According to r2SCAN ΔSCF, an In atom (with a share of the trapped electrons; neighbours O at 2.16, 2.17, 2.19 and 2.23 Å; nearest metal In at 2.81 Å; 1.52 Å from the defect) at an O vacancy (charge 0; the missing O was bonded to 3 In and 1 Zn; nearest metals In at 1.5 Å, In at 2.0 Å, In at 2.4 Å, Zn at 2.5 Å and Zn at 3.1 Å) in amorphous InGaZnO4 (remark: not checked against measurements; a learned potential made the glass) has a core-level In 3d binding-energy shift (relative to its element's mean in the defect-free film) of -0.07 eV.